Calculated properties

Fe4Sb4Se3S in P1, triclinic, P = 10 GPa by GGA-PBEsol → mean atomic volume 16.0 Å³/atom
barium nickelate (BaNiO3) in P63mc, hexagonal, under biaxial strain of +2% in the (10-10) plane by r²SCAN (remark: doubtful) → strain-induced change in total energy 6.301 meV/atom, mean biaxial stress (tension positive) 3.785 GPa